Simulation summary

Within r2SCAN meta-GGA, CdPb$_2$Se$_3$ (Immm) is found to have an a of 4.215 Å, a b of 6.106 Å, a c-axis lattice parameter of 12.73 Å, a crystal density of 7.739 g/cm^3, a mean nearest-neighbour (NN) spacing of 2.918 Å and an average nearest-neighbor distance around Se (CN = 6) of 3.015 Å.